First-principles data

DFT (LDA) gives PtAg3 (Pm-3m) (+1.2% shear strain between [001] and [110]) a density of states within about 0.2 eV of the Fermi level of 0.292 states/eV per atom and a mean Fermi velocity of 8.293 10⁵ m/s.